Calculations on PtCu₃Ag₂ [P3̄m1, No. 164] (cell parameters taken from NiCu₃Ag₂) with HSE06 yield a N(E) within ~0.2 eV of E_F of 0.248 states/eV per atom.